Cs<sub>4</sub>HF<sub>2</sub>Br (Pmmm) | LDA (remark: doubtful: the cell and its end members may not have kept one structure) | energy of mixing ΔE<sub>mix</sub> (reference states: Cs<sub>4</sub>H<sub>3</sub>Br and Cs<sub>4</sub>F<sub>3</sub>Br, both in space group Pmmm) 26.41 meV per atom